compound  case  theory  r(H–F) for the bond made in the reaction [Å]  hydrogen-fluorine bond order from Mayer analysis for the bond that the reaction forms
reactant-side complex (gas-phase protolysis, RuF5 + CH3CH2OH → Ru(CH3CH2O)F4 + HF)  spin quartet  ωB97X-D3(BJ)  2.51  0.00